We ran r2SCAN+U on TiNi2Si2O8 (P21, no. 4) (element: Li) and found that its average binding energy per Li atom in the voids is 2.76 eV, its mean lithium intercalation potential is 2.76 V, its ΔV/V0 on Li insertion is 2.5 % and its energy of the Li-filled structure relative to competing phases is 48 meV/atom.
When MoScMgNaO6 (C2, no. 5) (element: Li) is calculated with r2SCAN, the average binding energy per Li atom in the voids is 2.26 eV, the mean lithium intercalation potential is 2.26 V, the ΔV/V0 on Li insertion is -4.7 %, the number of Li atoms inserted per formula unit is 1 and the energy of the Li-filled structure relative to competing phases is 142 meV/atom.
We ran r2SCAN+U on V2NiO6 (C2/m, no. 12) (element: Li) and found that its average binding energy per Li atom in the voids is 2.50 eV, its mean lithium intercalation potential is 2.50 V, its ΔV/V0 on Li insertion is 8.8 %, its number of Li atoms inserted per formula unit is 2 and its energy of the Li-filled structure relative to competing phases is 108 meV/atom.
We ran r2SCAN+U on Re2NiO8 (P-3m1, no. 164) (element: Li) and found that its average binding energy per Li atom in the voids is 1.99 eV, its mean lithium intercalation potential is 1.99 V, its ΔV/V0 on Li insertion is -11.6 %, its number of Li atoms inserted per formula unit is 2 and its energy of the Li-filled structure relative to competing phases is 124 meV/atom.
When NiTiP2O8 (C2/m, no. 12) (element: Li) is calculated with r2SCAN, the average binding energy per Li atom in the voids is 2.37 eV, the mean lithium intercalation potential is 2.37 V, the ΔV/V0 on Li insertion is 4.0 % and the energy of the Li-filled structure relative to competing phases is 78 meV/atom.
When Mo2PdO8 (Pnnm, no. 58) (element: Li) is calculated with HSE06, the average binding energy per Li atom in the voids is 4.36 eV, the mean lithium intercalation potential is 4.36 V, the ΔV/V0 on Li insertion is 31.9 % and the calculated Eg after Li filling is 3.60 eV.